Simulation summary

Y8O3N3 [C222] | TM (remark: doubtful: it includes the strain energy of another functional's geometry) | mixing enthalpy with respect to I4/mmm Y4N3 and I4/mmm Y4O3: -20.85 meV/atom